First-principles data

GaAl₃Pb₂O₈ (P1, No. 1) by r2SCAN (remark: doubtful: it includes the strain energy of another functional's geometry) → ΔH_mix relative to PbGa₂O₄ (Ama2) and PbAl₂O₄ (Ama2) 3.319 meV atom⁻¹